DFT results

* interstitial hydrogen in amorphous indium zinc oxide (In:Zn = 1:3), realization no. 4 of the 153-atom cell, electron chemical potential at the CBM, atomic reference ½H$_2$: HSE06 (relaxed in HSE06) (remark: a learned potential made the glass; not checked against measurements; includes a lasting rearrangement of the glass) E$_{form}$ at the most stable site (OH beside 2 trapped e⁻, q = -1) 1.01 eV
* V_O in a-In-Ga-Zn-O (In:Ga:Zn = 1:2:1), realization no. 6 of the 171-atom cell, electron chemical potential at the CBM, atomic reference ½O$_2$: HISS (remark: a learned potential made the glass; not checked against measurements) E$_f$ at the most stable site (q = +2) 3.68 eV, E$_f$ at the most stable site (q = 0) 2.82 eV
* O vacancy in amorphous Ga–Zn–O with a cation ratio Ga:Zn of 5:1, realization no. 3 of the 174-atom cell, electron chemical potential at the CBM, atomic reference ½O$_2$: HSE06 (relaxed in HSE06) (remark: a learned potential made the glass; not checked against measurements) E$_f$ at the most stable site (q = 0) 2.58 eV
* H_i in amorphous InGaZnO$_4$, realization no. 1 of the 168-atom cell, electron chemical potential at the CBM, atomic reference ½H$_2$: HSE06 (relaxed in HSE06) (remark: a learned potential made the glass; not checked against measurements) E$_f$ at the most stable site (q = +1) -1.05 eV, lowest formation energy over sites at charge -1, considering only hydride configurations at -1 0.49 eV